{"compound": "Ir(111) surface with a 1/4 ML (2×2) oxygen overlayer in fcc hollow sites", "system": "Cl atom (bonded to Ir of the surface) of reacted SOCl2 (split into ClOS (on Ir and O) and Cl (on Ir)), coverage 0.98 per nm²", "method": "r2SCAN on r2SCAN+rVV10 geometries", "remark": "other products may be lower", "Cl Bader charge (ground state) [e]": -0.35, "q_Bader(Cl) with the core hole (hole charge included) [e]": 0.05, "increase in the adsorbate's Bader electron population with the core hole (an overestimate of the charge transfer)": 0.72}